Computed values

compound; space group; system; method; remark; result
SrSnPb2; P4/mmm; P = 1.5 GPa; DFT (r2SCAN); doubtful; "density of states within about 0.2 eV of the Fermi level 0.354 states/eV per atom; mean Fermi velocity 5.099 10⁵ m/s"
HfZr2GeO8; I-4; (001) biaxial strain, ε = +1%; DFT (PBEsol); -; "energy relative to the unstrained cell 3.168 meV/atom; mean in-plane stress, positive in tension 4.919 GPa"